Computed values

We ran DFT-PBEsol on TaN (space group P-62m) (+2% biaxial strain in the (0001) plane) and found that its strain normal to the (0001) plane is -0.943 %.

We ran DFT-PBE on PbSi5N8 (space group R-3m) (-0.75% biaxial strain in the (0001) plane) and found that its strain normal to the (0001) plane is 0.279 %.

We ran r2SCAN+D3(BJ) on Nb<sub>3</sub>Se<sub>7</sub>TeW (space group P3m1) (biaxially strained by -0.75% in the (0001) plane) and found that its strain normal to the (0001) plane is 0.271 %.

When 2H-SSeW (space group P6<sub>3</sub>mc) (biaxially strained by -1% in the (0001) plane) is calculated with r2SCAN+D3(BJ), the strain normal to the (0001) plane is 0.408 %.

When CoZn (space group P-6m2) (biaxially strained by +0.75% in the (0001) plane) is calculated with DFT-PBEsol, the strain normal to the (0001) plane is -0.501 %.

We ran DFT-PBEsol on CdZn4S5 (space group R3m) (-1.2% biaxial strain in the (0001) plane) and found that its strain normal to the (0001) plane is 0.817 %.

When MgZnSe2 (space group P63mc) (+3.6% biaxial strain in the (0001) plane) is calculated with DFT-PBE, the strain normal to the (0001) plane is -2.616 %.

When hcp Y (space group P63/mmc) (-1.2% biaxial strain in the (0001) plane) is calculated with DFT-PBEsol, the strain normal to the (0001) plane is 0.715 %.

When Al<sub>3</sub>As<sub>5</sub>GaIn (space group R3m) (biaxially strained by -0.75% in the (0001) plane) is calculated with DFT-PBE, the strain normal to the (0001) plane is 0.369 %.

We ran DFT-PBE on BCSi<sub>4</sub>Ti<sub>12</sub> (space group P-62m) (biaxially strained by +0.8% in the (0001) plane) and found that its strain normal to the (0001) plane is -0.589 %.

When Janus SSeSn (biaxially strained by +1.6% in the (0001) plane) is calculated with PBE+D3(BJ), the strain normal to the (0001) plane is -1.727 %.

When FeSb<sub>2</sub>Sc<sub>6</sub> (space group P-62m) (biaxially strained by -3% in the (0001) plane) is calculated with DFT-PBEsol, the strain normal to the (0001) plane is 2.983 %.

When α-BiFeO<sub>3</sub> (biaxially strained by +0.75% in the (0001) plane) is calculated with DFT-PBEsol, the strain normal to the (0001) plane is -0.628 %.

When BaTl<sub>2</sub> (space group P6<sub>3</sub>/mmc) (biaxially strained by +1% in the (0001) plane) is calculated with DFT-PBEsol, the strain normal to the (0001) plane is -0.693 %.

When AlBiInP (space group R3m) (biaxially strained by -1.5% in the (0001) plane) is calculated with DFT-PBEsol, the strain normal to the (0001) plane is 0.870 %.

We ran DFT-r2SCAN on Cd2HgZnS4 (space group P3m1) (-0.8% biaxial strain in the (0001) plane) and found that its strain normal to the (0001) plane is 0.675 %.

When Mg<sub>2</sub>O<sub>3</sub>Zn (space group P-3m1) (biaxially strained by +1.5% in the (0001) plane) is calculated with DFT-PBEsol, the strain normal to the (0001) plane is -0.793 %.

We ran rev-vdW-DF2 on WMoTe4 (space group P-6m2) (-1.5% biaxial strain in the (0001) plane) and found that its strain normal to the (0001) plane is 0.766 %.

When MoPtTe<sub>4</sub> (space group P-6m2) (biaxially strained by +1% in the (0001) plane) is calculated with rev-vdW-DF2, the strain normal to the (0001) plane is -1.105 %.

We ran DFT-PBEsol on FeGaO<sub>6</sub>Sb<sub>2</sub> (space group R3) (biaxially strained by -3% in the (0001) plane) and found that its strain normal to the (0001) plane is 1.321 %.

We ran DFT-PBE on MgHgSe2 (space group R3m) (+1.6% biaxial strain in the (0001) plane) and found that its strain normal to the (0001) plane is -1.305 %.

We ran DFT-PBE on Au<sub>2</sub>Sr (space group P6/mmm) (biaxially strained by -1.5% in the (0001) plane) and found that its strain normal to the (0001) plane is 2.155 %.

We ran DFT-PBE on GaInS<sub>3</sub> (space group R3c) (biaxially strained by -0.8% in the (0001) plane) and found that its strain normal to the (0001) plane is 0.583 %.

We ran DFT-PBEsol on PtAuIn4 (space group R-3m) (+2.25% biaxial strain in the (0001) plane) and found that its strain normal to the (0001) plane is -2.290 %.